Within r2SCAN with HSE06 band edges, a Zn-on-Cu substitution in Cu3AgO2 (space group R-3m, rhombohedral) (remark: further charges may be stable) is found to have an unpaired electron count at charge +1 of 0.00 and an unpaired electron count at charge 0 of 1.
An O-on-As substitution in IrAs3 (space group Im-3, cubic) was studied in r2SCAN with HSE06 band edges, where its unpaired electron count at charge 0 equals 1 and its unpaired electron count at charge -1 equals 0.00.